## triclinic SiTe₇Y₆ (space group P1̄, no. 2)
r2SCAN+rVV10 results
shear modulus of elasticity: 29 GPa
Young's modulus: 71 GPa

## rhombohedral AgPtRe (space group R3̄m, no. 166)
DFT (r2SCAN) results
bulk modulus B: 212 GPa

## orthorhombic GeNi₅Pt₂ (space group Immm, no. 71)
DFT (r2SCAN) results
average volume per atom: 12.3 A^3/atom

## orthorhombic AgCr₂F₇ (space group Pnma, no. 62)
hybrid DFT (HSE06) results
calculated bandgap: 4.23 eV

## tetragonal GeSiZr (space group I4₁/amd, no. 141)
DFT (r2SCAN) results
bulk modulus B: 124 GPa

## LaPt4Au (space group F-43m), (100) surface
DFT (r2SCAN) results
WF: 3.79 eV

## hexagonal Au₂C₂Ti₃ (0001) surface (space group P6₃mc, no. 186)
DFT (r2SCAN) results
remark: on the second side of (0001), next to Au
r2SCAN activation energy for dissociation of adsorbed H₂O: 1.71 eV
r2SCAN H₂O(g) dissociative chemisorption barrier: 1.46 eV
E_TS for H₂O dissociation in r2SCAN: 1.46 eV

## Hf2ZrPbB5 (space group P-6m2)
DFT (r2SCAN) results
net magnetization: 0.00 μ_B/atom

## high-temperature yttrium borate (301̄) surface (space group C2/c, no. 15)
DFT (r2SCAN) results
ionization potential: 6.55 eV

## hexagonal Be₃CaO₄ (space group P6̄2c, no. 190)
DFT (r2SCAN) results
average volume per atom: 9.8 A^3/atom

## rhombohedral BiSc₂Se (space group R3̄m, no. 166)
DFT (r2SCAN) results
bulk modulus B: 73 GPa

## spinel cadmium thioaluminate (space group Fd3̄m, no. 227)
DFT (r2SCAN) results
shear modulus of elasticity: 36 GPa
Young's modulus: 96 GPa

## rhombohedral GdS₃Si (space group R3̄, no. 148)
hybrid DFT (HSE06) results
calculated bandgap: 2.01 eV

## orthorhombic La₂O₅Ti (210) surface, slab: large
the study of adsorption in HSE06 (starting from r2SCAN's structures) results
ΔE_ads(OH) at the HSE06 level: 1.81 eV

## triclinic B₇O₁₂Sb (space group P1, no. 1)
hybrid DFT (HSE06) results
calculated bandgap: 6.21 eV

## monoclinic La₁₁S₈Se₈ (space group C2, no. 5)
DFT (r2SCAN) results
bulk modulus B: 59 GPa

## rhombohedral RbScTe₂ (space group R3̄m, no. 166)
r2SCAN+rVV10 results
theoretical density: 4.74 g/cm3
energy relative to competing phases: -56 meV per atom
atomization energy per atom: 3.97 eV per atom

## rhombohedral B₅TlZr₃ (space group R3̄m, no. 166)
DFT (r2SCAN) results
theoretical density: 7.81 g/cm3
energy relative to competing phases: 30 meV per atom
atomization energy per atom: 6.45 eV per atom
density of states at the Fermi level: 0.24 per eV per atom

## orthorhombic Hf₂N₃O₂Pa (space group Cmcm, no. 63)
hybrid DFT (HSE06) results
calculated direct gap E_g^dir: 3.54 eV
calculated band gap including spin-orbit coupling: 3.50 eV
theoretical density: 9.15 g/cm3
energy relative to competing phases: 24 meV per atom

## spinel CdSe₄Y₂ (space group Fd3̄m, no. 227)
r2SCAN+rVV10 results
theoretical density: 5.05 g/cm3
energy relative to competing phases: 3 meV per atom
atomization energy per atom: 4.74 eV per atom

## rhombohedral radium nitrate (0001) surface (space group R3̄m, no. 166)
r2SCAN+rVV10 results
specific surface energy: 0.08 J/m^2

## Er2Zr3Sn4 (space group P21/c), (100) surface
DFT (r2SCAN) results
r2SCAN-calculated fluorine adsorption energy ΔE_F: -2.93 eV

## K2Ir5In2Sn8 (space group P-3m1)
r2SCAN+rVV10 results
Wulff-shape surface energy Σγ_hkl A_hkl/ΣA_hkl: 0.35 J/m^2
area fraction of the dominant facet family in the Wulff shape: 70 %
equilibrium crystal shape (ECS) flatness: 4.54
elongation of the crystal's equilibrium form: 1
equilibrium morphology sphericity: 0.63
formation energy ΔE_f for a 5 nm crystallite: -0.152 eV per atom

## Y6WMo5O18 (space group P21)
r2SCAN+U results
shear modulus of elasticity: 70 GPa
Young's modulus: 186 GPa

## monoclinic AsInTe₃ (space group P2₁/m, no. 11)
r2SCAN+rVV10 results
theoretical density: 6.32 g/cm3
energy relative to competing phases: 25 meV per atom
atomization energy per atom: 2.84 eV per atom

## orthorhombic CaSi₂Sm (001) surface (space group Pmmn, no. 59)
DFT (r2SCAN) results
WF: 2.05 eV

## tetragonal Fe₂₆Pt₃ (space group I4/mmm, no. 139)
DFT (r2SCAN) results
calculated bandgap: 0.00 eV

## trigonal Ac₉Br₃₆Ca₁₈NP₈ (space group P3m1, no. 156)
DFT (r2SCAN) results
theoretical density: 4.02 g/cm3
energy relative to competing phases: 53 meV per atom
atomization energy per atom: 4.19 eV per atom

## GaHfTe (space group P4/nmm)
DFT (r2SCAN) results
net magnetization: 0.00 μ_B/atom

## Ca10V6O25 (space group P1)
DFT (r2SCAN) results
enthalpy of formation: -3.10 eV per atom

## rhombohedral BeBiHSr (space group R3̄m, no. 166)
DFT (r2SCAN) results
calculated direct gap E_g^dir: 1.28 eV

## rhombohedral N₆Nb₇Pt₂ (space group R3m, no. 160)
DFT (r2SCAN) results
average volume per atom: 12.0 A^3/atom